Within PBEsol, TaNbC$_2$ (space group #187) is found to have a wavenumber of the lowest-lying optical phonon at the Brillouin zone centre (negative if imaginary) of 120.0 cm-1.